First-principles data

TM gives MgPbC4N4S4 [I-4] a CBM effective mass of 1.60 m0.
SevenNet-l3i5 (machine-learned potential) gives Ga4AlP2As3 [R3m] (+3% (0001) biaxial strain, out-of-plane dimension fixed) an E_strained − E_unstrained of 19.37 meV/atom and an average of the two in-plane principal stresses (tension taken as positive) of 4.326 GPa.
PBEsol+DMFT gives iron thiochromite (FeCr2S4) [C2/m] a calculated Eg of 0.0 eV.
DFT-LDA gives TiAlH6 [R-3] (on the lattice of CrAlH6) a density of states N(E) averaged over approximately EF ± 0.2 eV of 0.449 states/eV per atom, a spin polarization near EF of 71.93 % and a maximum spin magnetic moment on a single atom of 0.493 μ_B.
HSE06+D3(BJ) predicts that Sn3S4Se2 [P3m1] (remark: doubtful: it includes the strain energy of another functional's geometry) has a formation enthalpy of -0.5 eV atom⁻¹.
PBEsol on HSE06 bands with spin–orbit coupling predicts that luzonite-type InGa3N4 (ε_[110] = +2%, uniaxial) has an isotropically averaged electron mobility μe at 300 K of 2310 cm² V⁻¹ s⁻¹, a longitudinal electron mobility (parallel to stress, 300 K) of 2398 cm² V⁻¹ s⁻¹, an average electron mobility perpendicular to the stress at 300 K of 2266 cm² V⁻¹ s⁻¹, a μp at 300 K (isotropic average) of 73.66 cm² V⁻¹ s⁻¹, a hole mobility along the stress direction at 300 K of 53.20 cm² V⁻¹ s⁻¹ and an average hole mobility perpendicular to the stress at 300 K of 83.88 cm² V⁻¹ s⁻¹.
DFT (PBEsol) predicts that Sc3IrRh2Ga3 [P-62m] has a resistivity ρ at 300 K of 38 μΩ·cm.
optB88-vdW predicts that Ba2SiSe5 [Cm] has an average volume per atom of 31 Å³/atom.
DFT (PBEsol) gives yttrium disilicide (YSi2) [C2/m] a density of states N(E) averaged over approximately EF ± 0.2 eV of 0.343 states/eV per atom, a Drude ħω_p (rms average over x, y and z) of 4.491 eV and a direction-averaged ρλ of 17.74 10⁻¹⁶ Ω m².
HSE06 hybrid DFT predicts that NaAg3ZrSe4 [P-43m] (under biaxial strain of +2% in the (111) plane) has a calculated lowest direct bandgap of 2.623 eV.
HSE06+BSE gives BaSr2H3O3Br3 [R3] a n_BSE(589 nm) of 1.909.
rMS-RPBEl gives YSc2Ga3N6 [P-3m1] an average volume per atom of 11 Å³/atom.
PET-OMat-S (machine-learned potential) gives TaNb5 [Cmmm] (with the lattice vectors of TaMo5) a lowest zone-center optical phonon frequency (negative if imaginary) of 141.1 cm⁻¹.
r2SCAN meta-GGA gives Ag8SF6 [R-3] (under biaxial strain of +1.5% in the (10-10) plane) a calculated lowest direct bandgap of 0.504 eV.
MACE-MPA-0 (machine-learned potential) predicts that Mg2Zn4S5Se [P3m1] has a formation enthalpy of -1.0 eV atom⁻¹.
LAK gives ScV2B6 [P6/mmm] a calculated Eg of 0.0 eV.